When the (001) surface of rock-salt GaP (space group Fm-3m) (5.1 Å film) is calculated with PBEsol, the workfunction is 5.31 eV. Experimentally, GaP (F-43m) has a work function of 4.8 eV.
We ran r2SCAN on MnSi2(001) (space group I4/mmm) (7.3 Å thick film) (remark: doubtful) and found that its workfunction is 4.58 eV.
When Sc2SbS(10-10) (space group R-3m) (9.9 Å thick film) is calculated with r2SCAN, the workfunction is 3.89 eV.
We ran r2SCAN on Sr2In3Bi2(100) (space group C2/m) (11.2 Å thick film) and found that its workfunction is 3.66 eV.
When a thin film exposing the (110) face of RuIr8 (~12 Å thick ({100} of the parent cubic lattice), outermost Ir replaced by Au) is calculated with r2SCAN, the workfunction is 5.16 eV.
We ran MS1 on Nb8Ir(100) (space group I4/mmm) (14.5 Å thick film) and found that its workfunction is 3.63 eV.
When Au2Ag3Cu2(110) (space group Cmmm) (12.0 Å thick film) is calculated with HSE03, the workfunction is 4.35 eV.
When CaCu8As4(101) (space group I4/m) (7.1 Å thick film) is calculated with LDA, the workfunction is 4.84 eV.
When ZrAsS(100) (space group Immm) (7.2 Å thick film) is calculated with r2SCAN, the workfunction is 4.27 eV.
When the (010) surface of Nb11Mo (space group Cmmm) (20.8 Å film) is calculated with r2SCAN, the workfunction is 4.58 eV.
When the (010) surface of Fe4Co (space group Fmmm) (4.0 Å film) is calculated with optB88-vdW, the workfunction is 4.69 eV.
When MgYAl(10-10) (space group P63/mmc) (8.7 Å thick film) is calculated with SOGGA, the workfunction is 3.50 eV.
When La2Au(001) (space group Pnma) (9.4 Å thick film) is calculated with HSE03, the workfunction is 2.49 eV.
We ran optB88-vdW on Y3Au4Ga2(001) (space group C2/m) (7.7 Å thick film) and found that its workfunction is 4.26 eV.
We ran WC+SOC on a thin film exposing the (100) face of Ti3GaAl2 (thickness ≈ 8 Å, indexed as {112} in the underlying tetragonal cell, Sn substituted for the outermost Al) and found that its workfunction is 4.12 eV.
We ran HISS on a thin film exposing the (101) face of Ti2Pd (about 12 Å thick, with bismuth in place of the outermost titanium) and found that its workfunction is 4.60 eV.